Calculated properties

According to r²SCAN, hexagonal In2Sb in No. 194 has a lowest optical-branch frequency at the BZ center (negative for an imaginary mode) of -42.59 1/cm.
According to rSCAN, rhombohedral Hf2CS in No. 166 has an electronic density of states near the Fermi level (within about 0.2 eV) of 0.296 states/eV per atom and a ⟨v_F⟩ of 4.387 10⁵ m/s.
At the HISS level, MgTiCuZn in F-43m shows a C44 of 78.03 GPa, an isotropic Poisson ratio (VRH) of 0.265, an isotropic aggregate V_P of 5.596 km/s, a transverse acoustic velocity v_T in polycrystalline form of 3.166 km/s and a Debye temperature derived from elastic moduli of 423.1 K.
At the SevenNet-0 (machine-learned potential) level, Ta4WC2N3 in P3m1 shows a compression modulus of 274 GPa.
At the PBEsol level, orthorhombic Nb5Ni in No. 65 (at 10 GPa) shows a lowest optical-branch frequency at the BZ center (negative for an imaginary mode) of 114.2 1/cm.
At the PBEsol level, cubic K2NaSb in No. 216 shows a lowest optical-branch frequency at the BZ center (negative for an imaginary mode) of 77.88 1/cm and a n_e − n_o of 0.000.
According to r²SCAN, tetragonal HfMg in No. 129 (fixed HfCd cell) has an electronic density of states near the Fermi level (within about 0.2 eV) of 0.540 states/eV per atom, an orientationally averaged unscreened plasma frequency of 4.113 eV, an unscreened plasma energy in the basal plane of 4.467 eV, a c-axis Drude plasma frequency of 3.293 eV, a product of resistivity and electron mean free path, averaged over directions of 17.29 10⁻¹⁶ Ω m² and a resistivity–mean free path product in the basal plane of 14.76 10⁻¹⁶ Ω m².
At the r²SCAN level, tetragonal Pb2GaNbO6 in No. 123 shows a direction-averaged hole mass m_h (harmonic mean) of 0.509 mₑ.
According to r²SCAN, cubic Pb2AlTaO6 in No. 225 (at 3 GPa) (remark: without LO-TO splitting) has a highest optical phonon frequency at Γ of 854 1/cm.
At the HSE06 level, tetragonal TiVNi2Si4 in No. 123 shows a net spin moment of 0.15 μB/atom.
According to LDA, monoclinic InGeS3 in No. 12 has a volume of 21.4 Å³/atom.
According to HSE06+D3(BJ), Al2HfN2 in R-3m (on the lattice of Sc2HfN2) has a lowest optical-branch frequency at the BZ center (negative for an imaginary mode) of 106.7 1/cm.
According to PET-MAD-S 1.6 (machine-learned potential), tetragonal silver tetraiodomercurate in No. 111 has a formation enthalpy of -0.47 eV atom⁻¹.
At the HSE06 level, Zn4SSeTe2 in Cm (+3% uniaxial strain along [010], other dimensions held) shows a calculated direct gap E_g,dir of 1.245 eV, an elastic strain energy of 6.452 meV atom⁻¹ and a σ (uniaxial, tension positive) of 2.657 GPa.
At the MGGAC level, monoclinic BaZrSi2O7 in No. 5 (fixed SrZrSi2O7 cell) shows a calculated direct gap E_g,dir of 5.594 eV.
Measurements on Sc2O3 (Ia-3) find a band gap of 5.7 eV. According to HSE06, Sc2O3 in R-3 has a calculated direct gap E_g,dir of 5.958 eV.
At the PBEsol level, orthorhombic Pb3S2Se in No. 36 (fixed Hg3S2Se cell) shows a lowest optical-branch frequency at the BZ center (negative for an imaginary mode) of 21.79 1/cm.
According to HSEsol, hexagonal ScCuIn in No. 194 has an electronic density of states near the Fermi level (within about 0.2 eV) of 0.438 states/eV per atom, a Hill shear modulus of 54.83 GPa, a modulus of elasticity (Hill average) of 137.0 GPa, an isotropic Poisson ratio (VRH) of 0.249, an isotropic aggregate V_P of 4.940 km/s and a transverse acoustic velocity v_T in polycrystalline form of 2.857 km/s.
According to HSE06, tetragonal LiMg2NTe in No. 123 has a calculated E_gap of 1.81 eV.
At the LDA level, rhombohedral PtTe in No. 166 shows an electronic density of states near the Fermi level (within about 0.2 eV) of 0.469 states/eV per atom and a ⟨v_F⟩ of 7.904 10⁵ m/s.
According to HSE06, monoclinic ordered LiIn0.5Al0.5Se1.5S0.5 in No. 8 has an average distance from Se to its 4 nearest neighbors of 2.515 Å and an average distance from S to its 4 nearest neighbors of 2.405 Å.
At the PBEsol+DMFT level, CrIr5 in Cmmm shows a largest screened d-shell local moment in the paramagnetic phase of 0.837 Bohr magnetons, a max. instantaneous d moment of 2.203 Bohr magnetons and a quasi-particle mass in units of the bare band mass of 1.339.
According to PBEsol, tetragonal Sn2PbSi5 in No. 111 has a lowest optical-branch frequency at the BZ center (negative for an imaginary mode) of 50.96 1/cm.
At the rVV10 level, monoclinic Zn4TeSeCl4 in No. 12 shows a volume of 23.3 Å³/atom.
At the BEEF-vdW level, tetragonal BaCdAgGe2 in No. 119 shows an electronic density of states near the Fermi level (within about 0.2 eV) of 0.279 states/eV per atom.
According to rev-vdW-DF2, tetragonal NaZn2AlTe4 in No. 121 has a volume of 32.0 Å³/atom.
According to PBEsol, Mg2Zn2STe3 in Pmm2 has a conduction-band effective mass of 0.15 mₑ.
As measured, GaN (zincblende, F-43m) at ambient pressure has a band gap of 3.23 eV (direct, modulated photoreflectance). According to WC, zinc-blende GaN in F-43m (at 8 GPa) has a calculated direct gap E_g,dir of 1.828 eV.
According to HSE06, Ga4AlAs3Sb2 in R3m has a calculated direct gap E_g,dir of 0.344 eV and a direction-averaged hole mass m_h (harmonic mean) of 0.131 mₑ.
According to r2SCAN0+SOC, monoclinic InGaAl4N3P3 in No. 8 (-1.5% [100] uniaxial strain) has a volume of 15.5 Å³/atom.
According to PBEsol+DMFT, monoclinic MgNbVO2F8 in No. 8 has a largest screened d-shell local moment in the paramagnetic phase of 0.047 Bohr magnetons and a max. instantaneous d moment of 1.370 Bohr magnetons.
As measured, ZnO (P63mc) has a band gap of 3.2 eV (300 K). According to DD-RSH-CAM, trigonal zinc oxide in No. 156 has a calculated E_gap of 3.78 eV.